First-principles data

crystal	symmetry	functional	nearest neighbours (Mn–S) [Å]	nearest neighbours (Ba–S) [Å]
Ba2MnS3	Cmcm	r2SCAN+rVV10	2.36	3.11